Calculated properties

Crystal, Symmetry, Case, Method, Result
Rb4Tl4ZnO5 (rubidium thallium zinc oxide), No. 82, -, HSE06 under pressure (with r2SCAN+rVV10's cells and pressures), volume deformation potential aV of the smallest direct HSE06 gap 3.23 eV
FrSb3F10, No. 8, -, r2SCAN+rVV10, average volume per atom 19.1 A^3/atom
Pt-Sn compound Pt5Sn2, No. 123, -, DFT-PBE, G-modulus 59 GPa; Young's modulus E 158 GPa
Rb4Ti3F12 (rubidium titanium fluoride), No. 139, -, r2SCAN+U, crystal density 3.89 g/cm^3; DOS at the Fermi level 0.523 per eV per atom
BeB7, C2/m, -, r2SCAN+rVV10, crystal density 2.40 g/cm^3; ΔE vs. competing phases -51 meV per atom; cohesive energy of the solid 6.09 eV atom⁻¹
Na2H(OH), P2/m, -, DFT-PBE, crystal density 1.49 g/cm^3; cohesive energy of the solid 2.81 eV atom⁻¹
Bi2O2S, No. 64, -, r2SCAN+D4, ΔEf -1.10 eV atom⁻¹
K2Pd3S6 (potassium palladium sulfide), No. 12, -, r2SCAN+rVV10, ΔEf -0.66 eV atom⁻¹
LuOCl, No. 166, -, optB86b-vdW, crystal density 6.85 g/cm^3
LaAuO, P4/nmm, -, r2SCAN+rVV10, crystal density 9.59 g/cm^3; ΔE vs. competing phases 6 meV per atom; cohesive energy of the solid 6.03 eV atom⁻¹
PbBi2Se4 (lead bismuth selenide), No. 166, -, r2SCAN+rVV10, crystal density 7.70 g/cm^3; ΔE vs. competing phases 1 meV per atom; cohesive energy of the solid 3.22 eV atom⁻¹
Sr2NI, No. 166, -, DFT-HSE06, magnetization M 0.00 μB per atom
Zn2TaN3 (zinc tantalum nitride), No. 36, -, DFT-PBE, crystal density 7.57 g/cm^3; ΔE vs. competing phases -28 meV per atom; cohesive energy of the solid 4.86 eV atom⁻¹
MnTiO4, Cmmm, -, r2SCAN+U, ΔEf -2.56 eV atom⁻¹
CoFeF6 (cobalt iron fluoride), No. 12, -, r2SCAN+U, average volume per atom 13.0 A^3/atom
Ta4B3C2, Cmcm, -, DFT-PBE, bulk modulus B0 307 GPa
VNi3Sb4 (vanadium nickel antimonide), No. 194, -, DFT-r2SCAN, average volume per atom 18.1 A^3/atom
Ba3TaAs5 (barium tantalum arsenide), No. 176, -, DFT-r2SCAN, ΔEf -1.01 eV atom⁻¹
Y-Ni-Zn compound YNi3Zn2, No. 191, spin-unpolarized, DFT-r2SCAN, crystal density 7.62 g/cm^3; cohesive energy of the solid 3.87 eV atom⁻¹; DOS at the Fermi level 0.511 per eV per atom
RbTl4Br5 (rubidium thallium bromide), No. 12, -, DFT-r2SCAN, crystal density 5.67 g/cm^3; ΔE vs. competing phases 5 meV per atom; cohesive energy of the solid 2.75 eV atom⁻¹
BiSnBr2 (bismuth tin bromide), No. 11, -, r2SCAN+rVV10, ΔEf -0.58 eV atom⁻¹
BaPtSn2As (barium platinum tin arsenide), No. 107, -, DFT-PBE, magnetization M 0.00 μB per atom
Th2Ir3Si5 (thorium iridium silicide), No. 72, -, DFT-PBE, crystal density 11.22 g/cm^3; ΔE vs. competing phases -44 meV per atom; cohesive energy of the solid 6.74 eV atom⁻¹; DOS at the Fermi level 0.24 per eV per atom
Ir2Bi7I3 (iridium bismuth iodide), No. 8, -, r2SCAN+rVV10, average volume per atom 34.4 A^3/atom